formula; symmetry; system; functional; isotropic ¹³C hyperfine coupling constant [MHz]; dipolar ¹³C hyperfine coupling constant T (A∥ = a_iso + 2T) [MHz]; Voronoi spin population of the atom [electrons]
4H-silicon carbide; P63mc; Ga–C defect pair (Ga_Si–C_Si), 4H polytype, charge 0, spin 1/2, on the hexagonal site of Si and the quasi-cubic site of Si, about Cs symmetry, nucleus: C with 1 C at 1.59 Å, 2 Si at 1.93 Å and 1 Ga at 2.20 Å, with the most spin; DD-PBE0 on HSE06 geometries; 40.6; 36.8; 0.380
cubic C (carbon); Fd-3m; Mo on a lattice site, charge 0, spin 1, about Td symmetry, nucleus: C with 3 C at 1.50 Å and 1 Mo at 1.86 Å, 1.86 Å from the atom with the most spin, mean of 4 alike; DD-PBE0 on HSE06 geometries; -13.1; 0.18; 0.034